Calculated properties

- rutile titanium(IV) oxide in P42/mnm, point defect Os_{Ti}, charge +1, spin 3/2, about D2h symmetry, nucleus: Ti with 6 O at 1.93 to 2.00 Å, 3.59 Å from the atom with the most spin, mean of 4 alike: HSE06 (remark: hardly checked against measurements for such a metal) principal ⁴⁷Ti hyperfine value (smallest in size) -0.67 MHz, principal ⁴⁷Ti hyperfine value (middle in size) -0.76 MHz, principal ⁴⁷Ti hyperfine value (largest in size) -1.31 MHz, core-polarization part of the isotropic ⁴⁷Ti hyperfine coupling 0.21 MHz